Calculated properties

When a neutral Te vacancy (site 2 of 6) in a sheet of ScBiSb2Te6 (20-atom cell) is calculated with hybrid DFT (HSE06) (remark: doubtful), the electron affinity (EA) is 4.73 eV. We ran RPBE on the (100) face of stishovite (SiO2) (P4_2/mnm, no. 136) (6.3 Å slab) and found that its electron affinity (EA) is 4.23 eV. When SiO2 (phase not stated) is measured, the electron affinity is 0.9 eV. We ran DFT (PBEsol) on a two-dimensional structure of W3S5Te (Cm, no. 8) (2 ML) (remark: doubtful) and found that its electron affinity (EA) is 3.51 eV. When a film, in (110) orientation, of Si2N2O (≈14 Å thick, N → P substitution at the outermost N sites) is calculated with PBEsol+D3, the electron affinity (EA) is 3.82 eV. We ran DFT (PBE) on the (11-20) surface of Ge5Si2C (P3m1) (7.5 Å film) and found that its electron affinity (EA) is 4.31 eV. We ran DFT (PBE) on the (010) face of PbHfS3 (Pnma, no. 62) (5.7 Å slab) and found that its electron affinity (EA) is 4.03 eV. When the (10-10) face of wurtzite GaP (P6_3mc, no. 186) (13.4 Å slab) is calculated with DFT (r2SCAN), the electron affinity (EA) is 3.84 eV. Experimentally, GaP (cubic, F-43m) has an electron affinity of 4 eV. We ran r2SCAN+D3(BJ) on a two-dimensional structure of As2S3 (P-1, no. 2) (1-layer-thick film) and found that its electron affinity (EA) is 3.44 eV.